According to PBE with spin-orbit coupling, C4N4Te4 in C2/m has a valence-band-edge spin splitting Δ_v (PBE) of 0.000 meV, a PBE Rashba coefficient α_R at the VBM of 0.00 eV Å, a spin-splitting energy at the bottom of the conduction band at the PBE level of 0.000 meV, a PBE Rashba coefficient α_R at the CBM of 0.00 eV Å and a valence band edge valley splitting ΔE_valley (DFT-PBE) of 0.000 meV.